DFT results

| Formula | Case | Method | Remark | Result |
|---|---|---|---|---|
| amorphous SiO2 with 4.1×10¹⁴ OH/cm² | reaction O-[C3H9Si]* + AlEt3 → O-AlEt2* + [C3H9Si]Et (AlEt3 = triethylaluminium) at a full inhibitor layer of (dimethylamino)trimethylsilane (bound by SiMe3(NMe2) + H* → SiC3H9* + C2H7N; 2.8 per nm²), less one molecule per cell,, 1.45 nm² periodic slab, gas held at 10 Pa | transition-state theory on ωB97M-V//r2SCAN+rVV10 | not checked against measurements; one patch of a glass that a learned potential made; the slab has a lower form; with estimated vibrations | log10 of the net rate per site in s⁻¹, ignoring competing reactions (150 °C) -16.3; log10 of the net rate per site in s⁻¹, ignoring competing reactions (250 °C) -13.6; log10 of the net rate per site in s⁻¹, ignoring competing reactions (350 °C) -11.8 |
| clean W(110) surface | reaction Ru(tmm)(CO)3 → C7H5O3Ru* + H* (by C-H scission; Ru(tmm)(CO)3 = tricarbonyl(trimethylenemethane)ruthenium) at a full inhibitor layer of acetic acid (bound by AcOH → C2H3O2* + ½ H2; 7.4 per nm²), 1.48 nm² periodic slab, gas held at 10 Pa | transition-state theory on optB88-vdW//r2SCAN+rVV10 | not checked against measurements; from a constrained structure, not a true saddle; the final products' energy is unknown; the inhibitors move aside, over an unknown barrier; with estimated vibrations | log10 of the net rate per site in s⁻¹, ignoring competing reactions (150 °C) -58.8; log10 of the net rate per site in s⁻¹, ignoring competing reactions (250 °C) -48.3; log10 of the net rate per site in s⁻¹, ignoring competing reactions (350 °C) -41.0 |
| Mo native oxide, modeled as a-MoO3 with 4.1 OH/nm² | reaction Ru(C6H6)(chd) → C12H13Ru* + H* (by C-H scission; Ru(C6H6)(chd) = (benzene)(1,3-cyclohexadiene)ruthenium), 1.46 nm² periodic slab, gas held at 10 Pa | transition-state theory on HSE06-D3(BJ)//r2SCAN+rVV10 | r2SCAN+rVV10 missed its lab check on sticking probabilities; a by-product's leaving isn't counted; a lower path may exist; an upper limit; its electronic state is in doubt; one patch of a glass that a learned potential made; the product can fall back, so it assumes a further step that takes 1 s; with estimated vibrations | log10 of the net rate per site in s⁻¹, ignoring competing reactions (150 °C) -4.9; log10 of the net rate per site in s⁻¹, ignoring competing reactions (250 °C) -4.4; log10 of the net rate per site in s⁻¹, ignoring competing reactions (350 °C) -5.8; log10 of the net rate per site in s⁻¹, ignoring competing reactions (450 °C) -7.1 |
| clean Ru(0001) surface | reaction Ru(chd)(CO)3 → Ru(chd)(CO)2* + CO* (Ru(chd)(CO)3 = tricarbonyl(1,3-cyclohexadiene)ruthenium) at a full inhibitor layer of (dimethylamino)trimethylsilane (bound by SiMe3(NMe2) → SiC5H14N* + ½ H2; 1.9 per nm²), less one molecule per cell,, 1.57 nm² periodic slab, gas held at 10 Pa | transition-state theory on r2SCAN+rVV10 | not checked against measurements; the inhibitors move aside, over an unknown barrier; with estimated vibrations | log10 of the net rate per site in s⁻¹, ignoring competing reactions (150 °C) 4.2; log10 of the net rate per site in s⁻¹, ignoring competing reactions (250 °C) 4.1; log10 of the net rate per site in s⁻¹, ignoring competing reactions (350 °C) 4.1 |